{"compound": "CuPSe3", "space_group": "P-31m, #162", "method": "r2SCAN meta-GGA", "mass per unit volume [g/cm^3]": 5.14, "crystal binding energy relative to isolated atoms [eV per atom]": 3.01, "DOS at EF [per eV per atom]": 0.819}
{"compound": "Hf2Ti2Nb3H", "space_group": "I-4m2, #119", "method": "r2SCAN meta-GGA", "mass per unit volume [g/cm^3]": 8.97, "energy above the convex hull of competing phases [meV per atom]": 95, "crystal binding energy relative to isolated atoms [eV per atom]": 5.49, "DOS at EF [per eV per atom]": 0.93}
{"compound": "TlSe-type TlInSe2", "method": "r2SCAN+rVV10", "mass per unit volume [g/cm^3]": 7.11, "energy above the convex hull of competing phases [meV per atom]": -41, "crystal binding energy relative to isolated atoms [eV per atom]": 3.27, "measured": "density = 7.18 g/cm³ (tetragonal, single crystal, 293 K)"}
{"compound": "CaCu2SnP2", "space_group": "P-3m1, #164", "method": "r2SCAN meta-GGA", "mass per unit volume [g/cm^3]": 5.17, "crystal binding energy relative to isolated atoms [eV per atom]": 3.77, "DOS at EF [per eV per atom]": 0.298}